Simulation summary

DD-PBE0 predicts that LaFCl2 (R3m) has a calculated band gap of 7.24 eV.
r2SCAN+D3(BJ) gives BaCa3Sr2 (P4/mmm, tetragonal) (-1% biaxial strain parallel to (100)) a calculated band gap of 0.00 eV.
r2SCAN+rVV10 gives FeV10 (C2/m, monoclinic) a calculated band gap of 0.00 eV.
r2SCAN meta-GGA predicts that Nb4Ti (C2/m, monoclinic) (under uniaxial strain of +1.6% in the [100] direction) has a calculated band gap of 0.00 eV.